First-principles data

Crystal & Symmetry & System & Theory & Remark & Result \\
\hline
dirubidium oxide (Rb₂O) & - & (101̄0)-oriented film, thickness of about 14 Å, with substitution of the outermost Rb by Cs & DFT-HSE06 & - & ionization potential 2.35 eV \\
NaHF2 & Pnnm & (001) surface, 8.6 Å film & BLYP & - & E_vac − E_CBM 1.35 eV \\
monoclinic Sc₃Rh₇P₄ & C2/m & - & GAM & - & DOS near EF (about ±0.4 eV) 0.567 states/eV per atom \\
Ba2MgF6 & P-3m1 & (10-10) surface, 5.0 Å film & DFT-PBEsol & - & E_vac − E_CBM 0.74 eV \\
monoclinic CsLiCd₃O₄ & Cm & (010) surface plane, 3.7 Å thick & MACE-MPA-0 (machine-learned potential) & - & surface energy γ 0.38 J/m² \\
NdCuSi & P63/mmc & - & LDA (VWN) & - & DOS near EF (about ±0.2 eV) 4.218 states/eV per atom; degree of spin polarisation around EF 92.32 %; maximum atom-resolved spin moment 3.159 μ_B \\
tetragonal TiRh₈ & I4/mmm & (110) surface plane, 22.8 Å thick & DFT-r2SCAN & - & DOS near EF (about ±0.2 eV) 1.244 states/eV per atom \\
trigonal molybdenum phosphide (MoP) & P3m1 & niobium-for-molybdenum substitution (NbMo), 1 out of 18 & r2SCAN+SOC & doubtful: it includes the strain energy of another functional's geometry & ΔE_sub -0.65 eV \\